Simulation summary

β-gallium selenide (P6₃/mmc), two-dimensional (2D) nanosheet, 2-layer-thick film; PET-OMat-S+D3(BJ) (machine-learned potential); cleavage energy E_cl 0.30 J m-2
CdI2-type MgI2 (P-3m1), sheet, 1 layer; PBE+D3(BJ); cleavage energy E_cl 0.22 J m-2
ordered GaSe₀.₅S₀.₅ (P3̄m1), two-dimensional (2D) nanosheet, 4-layer-thick film; PBE+D3(BJ); cleavage energy E_cl 0.32 J m-2
ordered FeS₀.₅Te₀.₅ (P2₁/m), two-dimensional (2D) nanosheet, 1-layer; PBE+D3(BJ) (remark: doubtful); cleavage energy E_cl 0.52 J m-2
ordered Bi₂S₀.₅Se₂.₅ (C2/m), two-dimensional (2D) nanosheet, 2-layer-thick film; PBE+D3(BJ); cleavage energy E_cl 0.40 J m-2
ordered W₀.₅Mo₀.₅S₁.₅Se₀.₅ (Pm), two-dimensional (2D) nanosheet, 2-layer-thick film; PET-MAD-S 1.6+D3(BJ) (machine-learned potential); cleavage energy E_cl 0.48 J m-2
NiBNBi (P4/nmm), sheet, 2 layers; LDA; cleavage energy E_cl 0.49 J m-2
MoSTe (Cm), two-dimensional (2D) nanosheet, 2-layer-thick film; LDA; cleavage energy E_cl 0.26 J m-2
BiS₃Sb (P2₁/m), two-dimensional (2D) nanosheet, 2-layer-thick film; PBE+D3(BJ); cleavage energy E_cl 0.33 J m-2
ordered In₀.₅Ga₀.₅Se₀.₅Te₀.₅ (R3m), two-dimensional (2D) nanosheet, 3-layer-thick film; LDA; cleavage energy E_cl 0.19 J m-2
indium monosulfide (InS) (P6₃/mmc), two-dimensional (2D) nanosheet, 2-layer-thick film; PBE+D3(BJ); cleavage energy E_cl 0.30 J m-2
HgSbS3 (P-1), sheet, 1 layer; LDA; cleavage energy E_cl 0.26 J m-2